DFT results

When the (121) surface of Zr3Cu4Ge4 [Immm] is calculated with DFT-r2SCAN (remark: on (121), nearest to Cu and Zr), the E_a(NH3* dissociation, r2SCAN) is 1.07 eV and the DFT-r2SCAN transition-state energy for bond cleavage in NH3 is -0.22 eV. When the (112) surface of TiCuGe2 [P4/nmm] is calculated with DFT-r2SCAN (remark: on (112), nearest to Cu and Ti), the E_a(NH3* dissociation, r2SCAN) is 1.00 eV, the DFT-r2SCAN transition-state energy for bond cleavage in NH3 is -0.22 eV and the r2SCAN energy of NH3 fragments coadsorbed on neighboring sites is -1.13 eV.